## AgIn₅Te₈ [P-42m, #111]
r²SCAN with spin-orbit coupling results
valence-band-edge spin splitting calculated with r²SCAN: 2 meV
Rashba spin-orbit coupling strength at the top of the valence band in r2SCAN: 0.23 eV Å
CBM spin splitting (r2SCAN): 0.000 meV
Rashba coupling strength αR at the bottom of the conduction band in r2SCAN: 0.11 eV Å
uniaxial spin fraction at the CB edge (r2SCAN): 50 %

## In₂CrBr₄ [Cmce, #64]
r²SCAN+rVV10 results
mass density: 4.60 g/cm3
decomposition energy (negative if stable): 47 meV per atom
atomisation energy per atom: 2.94 eV atom⁻¹

## LiNi₂FeO₄ [P4/mmm, #123], element: Fe
PBEsol+U+V (U and V by linear response) results
Eg (PBEsol+U+V): 2.04 eV

## Lu₂TeO₆ [P321, #150]
r²SCAN+rVV10 results
mass density: 8.17 g/cm3
decomposition energy (negative if stable): -78 meV per atom
atomisation energy per atom: 6.01 eV atom⁻¹